DFT results

Crystal; Space group; Case; Theory; Result
Mg2TaN3; C2/c; -; r²SCAN; volume per atom 12.2 Å3/atom
KYTe2; #166; -; r2SCAN+rVV10; "D_calc 4.55 g cm⁻³; E_hull (compound itself excluded from the hull) -161 meV/atom; cohesive energy Ec 4.23 eV atom⁻¹"
NaNbO2; #194; -; r2SCAN+rVV10; computed Kane energy EP of the lowest direct interband transition 2.63 eV
Tl5Se2I; #140; -; PBE; magnetization M 0.00 μB/atom
LiBiSeBr2; #63; -; r2SCAN+D4; E_form -1.02 eV atom⁻¹
ordered Sr0.5Ca0.5PbS2; #99; -; r²SCAN; "effective hole mass mh* along the direction of largest mass 6.82 m_0; vertical energy spacing from the valence band edge to the next band below 0.17 eV; smallest splitting between the lowest and next conduction bands near the conduction band minimum 0.07 eV; closest approach in energy of the top valence band to the next lower band around the VBM 0.07 eV; energy separation between the CBM and the opposite-spin conduction band edge 0.00 eV; absolute VBM offset between spin channels 0.00 eV"
K4MgI6; #229; -; r2SCAN+rVV10; volume per atom 44.0 Å3/atom
BaNiP; #194; element: Ni; r2SCAN, with a core hole; "mean Ni 2p3/2 core-level binding energy from core-hole calculations 851.95 eV; maximum Ni 2p3/2 BE difference between sites 0.00 eV"